Calculated properties

Compound & Theory & Remark & Result \\
\hline
cubic SrTl(110)/trigonal BaMg$_2$As$_2$(0001) junction & r2SCAN+rVV10 & this method failed a lab check: work of separation & work of separation (WoS) 0.952 J/m² \\
I-42d CdSnP2(110) on Pm-3m BaZrO3(110) & r2SCAN+rVV10 with HSE06 band edges & - & VBM of CdSnP$_2$ relative to BaZrO$_3$ 2.55 eV; CBM of CdSnP$_2$ relative to BaZrO$_3$ -0.934 eV \\